DFT results

With r²SCAN, we obtain for the HfZr<sub>2</sub>Ta<sub>2</sub>Al<sub>2</sub>Si(001) surface (#63) a specific surface energy of 2.40 J/m². With r²SCAN, we obtain for TiRuO<sub>4</sub> (titanium ruthenium oxide) (#113) a density ρ of 5.60 g cm⁻³ and an atomisation energy per atom of 5.94 eV atom⁻¹.